Crystal, Symmetry, Theory, Result
ordered In0.75Ga0.25N, Cm, DFT (r2SCAN), average distance from In to its 4 nearest neighbors 2.152 angstrom; average distance from Ga to its 4 nearest neighbors 2.007 angstrom
GaInMg4N8Sb2, Pm, DFT (r2SCAN), average distance from In to its 4 nearest neighbors 2.149 angstrom; average distance from Ga to its 4 nearest neighbors 1.984 angstrom
As3B2In2Sb, Cm, DFT (r2SCAN), average distance from In to its 4 nearest neighbors 2.653 angstrom
HfIn2Pt2, C2/m, DFT (PBEsol), average distance from In to its 4 nearest neighbors 2.811 angstrom
Cu2In2SeSTe2, C2, DFT (r2SCAN), average distance from In to its 4 nearest neighbors 2.694 angstrom
Ga3InS2Se4, P1, hybrid DFT (HSE06), average distance from In to its 4 nearest neighbors 2.563 angstrom
Ag2In2TeSe3, C2, hybrid DFT (HSE06), average distance from In to its 4 nearest neighbors 2.657 angstrom
Bi3Ga3In2Sb2, C2, DFT (r2SCAN), average distance from In to its 4 nearest neighbors 2.889 angstrom
AlInS6Si2, Cm, rVV10, average distance from In to its 4 nearest neighbors 2.765 angstrom; average distance from Al to its 4 nearest neighbors 2.463 angstrom
AlAs4GaIn4P2, P1, hybrid DFT (HSE06), average distance from In to its 4 nearest neighbors 2.607 angstrom
In4SSe2Te, Cm, r²SCAN+D3(BJ), average distance from In to its 4 nearest neighbors 2.696 angstrom
As6BGaIn4, Cm, DFT (r2SCAN), average distance from In to its 4 nearest neighbors 2.617 angstrom
diindium pentatelluride(I), -, r²SCAN+D3(BJ), average distance from In to its 4 nearest neighbors 2.830 angstrom
GaIn4Sb3Te3, Pmm2, DFT (r2SCAN), average distance from In to its 4 nearest neighbors 2.828 angstrom
Ag2In2SeTe3, C2, hybrid DFT (HSE06), average distance from In to its 4 nearest neighbors 2.761 angstrom
AlIn3P3Sb, Pm, hybrid DFT (HSE06), average distance from In to its 4 nearest neighbors 2.617 angstrom; average distance from Al to its 4 nearest neighbors 2.474 angstrom